Computed values

Compound	System	Functional	Remark	Mean initial-state ΔEB(O 1s) relative to the same atoms with no defect [eV]
amorphous In-Zn oxide (In:Zn = 1:3)	12 O atoms (those within 4 Å of the defect) at an O vacancy (charge +2; the missing O was bonded to 1 In and 3 Zn; nearest metals Zn at 2.2 Å, Zn at 2.4 Å, Zn at 2.4 Å, In at 2.6 Å and Zn at 3.1 Å)	r2SCAN	not checked against measurements; a learned potential made the glass; without the cell's charged background, about 0.2 eV higher per unit of positive charge	0.15
glassy Ga2O3	12 O atoms (those within 4 Å of the defect) at an O vacancy (charge +2; the missing O was bonded to 4 Ga; nearest metals Ga at 2.0 Å, Ga at 2.1 Å, Ga at 2.5 Å, Ga at 2.7 Å and Ga at 3.1 Å)	r2SCAN	not checked against measurements; a learned potential made the glass; without the cell's charged background, about 0.2 eV higher per unit of positive charge	0.22
glassy In2O3	17 O atoms (those within 4 Å of the defect) at an O vacancy with one H 2.1 Å away (charge -1; as H on metal; the missing O was bonded to 3 In; the metals nearest to the vacant site are In at 1.6 Å, In at 1.8 Å, In at 2.1 Å, In at 3.6 Å and In at 3.8 Å)	r2SCAN	not checked against measurements; a learned potential made the glass; it may ionize in a larger cell; metals trap two of the electrons, and in HSE06 such forms are almost never as stable as charge +1; without the cell's charged background, about 0.2 eV higher per unit of positive charge	-0.07
In-Ga-Zn oxide (amorphous, 1:4:1 metal atomic ratio)	14 O atoms (those within 4 Å of the defect) at an O vacancy (charge 0; the missing O was bonded to 1 In, 1 Ga and 2 Zn; nearest metals Zn at 1.7 Å, In at 1.7 Å, Zn at 1.8 Å, Ga at 2.4 Å and Ga at 3.6 Å)	r2SCAN	not checked against measurements; a learned potential made the glass	0.05